First-principles data

crystal; space group; system; theory; remark; result
C₈H₂₆Al₂N₄; No. 2; pressure: 4.5 GPa; HSE06+D3; -; "maximum first-shell bond length around hydrogen 1.572 Å; relative change in volume ΔV/V0 -19.38 %"
Mo₃S₄; No. 148; -0.75% [11̄00] uniaxial strain; r2SCAN; -; "ΔE vs. the undeformed cell 0.296 meV per atom; uniaxial stress σ (positive in tension) -0.530 GPa"
Ta6WSi; Pm-3; -; HSEsol; without LO-TO splitting; highest phonon wavenumber at q = 0 (without LO–TO splitting) 244 cm^-1
BaMgSeSO₈; No. 146; pressure: 7.5 GPa; PBEsol+D3; -; calculated band gap Eg 4.54 eV
W₂Co₃Cu; No. 166; lattice parameters set to Nb₂Co₃Cu values; mBEEF; -; calculated band gap Eg 0.00 eV
InGa₄P₂N₂Sb; No. 8; pressure: 2.5 GPa; mBEEF; -; calculated band gap Eg 0.00 eV
ZnMn₄Se₂Te₃; No. 119; -; MACE-MPA-0 (machine-learned potential); -; "elastic constant C44 19.59 GPa; νH 0.334; longitudinal sound speed in the polycrystalline material 3.677 km s⁻¹; transverse wave speed cT in a polycrystalline solid 1.835 km s⁻¹; Debye temperature from elastic wave velocities 198.4 K"
SrTa₂As₂O₁₁; No. 8; -; r2SCAN; -; volume per atom 14.7 Å3/atom